Computed values

At the HISS level, an O vacancy with added N near the interface of orthorhombic HfO2(100) on amorphous SiO2 (0.3 Å into the orthorhombic HfO2 from interface 1) (remark: one site in one model; shallow levels aren't counted; the defect moves or rebonds away from this site; includes a wider rearrangement of the stack; a more oxidized form may be more stable) shows a thermodynamically stable charge state at EF = E_VBM of orthorhombic HfO₂ of 5 e and a stable charge state (EF at CBM of orthorhombic HfO₂) of -1 e.